DFT results

- Mo3Si [Pm-3n], Cl trapped at a vacancy of Mo: r²SCAN+rVV10 on rescaled r²SCAN geometries (remark: not checked against measurements) log10 of the vacancy concentration per host atom required to trap 50% of the Cl at 100 °C -81.5, log10 of the vacancy concentration per host atom required to trap 50% of the Cl at 400 °C -45.4, log10 of the vacancy concentration per host atom required to trap 50% of the Cl at 800 °C -28.7
- VN [P6̄m2, hexagonal], one Cl atom captured by the N monovacancy: r²SCAN+rVV10 on rescaled r²SCAN geometries (remark: not checked against measurements; the lowest interstitial has a host atom off its site, which may take a high barrier to reach; in the undisturbed crystal it would dissolve less, bind to vacancies much more strongly and perhaps move faster; the small cell strains the interstitial, raising its energy) log10 of the vacancy concentration per host atom required to trap 50% of the Cl at 100 °C -113.5, log10 of the vacancy concentration per host atom required to trap 50% of the Cl at 400 °C -62.7, log10 of the vacancy concentration per host atom required to trap 50% of the Cl at 800 °C -39.1